DFT results

Within BEEF-vdW, HfZrNi2Au in No. 65 (-1% biaxial strain in the (001) plane) (remark: doubtful) is found to have an electronic DOS in a window of about ±0.2 eV centered on the Fermi energy of 0.654 states/eV per atom.

Within RPA@r²SCAN, YRuH6 in No. 12 is found to have an E_form of -0.1 eV/atom.

PtCoAl in P63/mmc was studied in MACE-MPA-0 (machine-learned potential), where its E_form equals -0.5 eV/atom.

K2AuCuSe2 in C2/m was studied in r2SCAN, where its cell volume per atom equals 31 Å³ per atom.

Sc2AsTe in No. 166 (+3% uniaxial strain along [11-20], other dimensions held) was studied in CHGNet 0.3.0 (machine-learned potential), where its E_strained − E_unstrained equals 4.182 meV per atom and its uniaxial normal stress (compression negative) equals 1.989 GPa.

Within PBEsol, HfZrTi2Ni4Si4 in No. 8 (+0.8% uniaxial strain along [100]) is found to have a cell volume per atom of 14 Å³ per atom.

Zr2HgAl in No. 139 was studied in PET-OMat-S (machine-learned potential), where its Debye temperature Θ_D from the average sound velocity equals 241.5 K.

Within r2SCAN, KBrCl6 in No. 12 (+1.5% shear strain between [100] and [010]) is found to have an E_strained − E_unstrained of 0.054 meV per atom and a σ_shear of 0.032 GPa.